Simulation summary

Compound; Symmetry; Functional; Mean atomic volume [Å^3/atom]
MgAgLa4HgSn; No. 47; LDA; 28.0
SrSnS2; Pmn21; r²SCAN; 26.7